Computed values

| crystal | case | functional | remark | result |
|---|---|---|---|---|
| a-HfO2 slab with 6.7 surface OH per nm² | reaction O-H* + Ge2H6 → O-GeH3* + GeH4, 10 Pa gas pressure, 1.19 nm² cell | transition-state theory on optB88-vdW//r²SCAN+rVV10 | not checked against measurements; one patch of a glass that a learned potential made | Arrhenius activation energy of desorption of the gaseous product (250 °C) 0.37 eV; log10 of the rate constant of desorption of the gaseous product in s⁻¹ (250 °C) 10.5 |
| bare TiN(100) surface | (1,3-cyclohexadiene)(p-cymene)ruthenium adsorbed on a full inhibitor layer of bis(dimethylamino)dimethylsilane (bound by SiMe2(NMe2)2 → SiC4H12N* + C2H6N*; 1.1 per nm²), less one molecule per cell,, surface cell area 1.78 nm² | transition-state theory on r²SCAN+rVV10 | not checked against measurements; with estimated vibrations | Arrhenius activation energy of molecular desorption (250 °C) 1.25 eV; log10 of the prefactor of molecular desorption in s⁻¹ (250 °C) 18.9; log10 of the rate constant of molecular desorption in s⁻¹ (150 °C) 4.0; log10 of the rate constant of molecular desorption in s⁻¹ (250 °C) 6.9; log10 of the rate constant of molecular desorption in s⁻¹ (350 °C) 8.8 |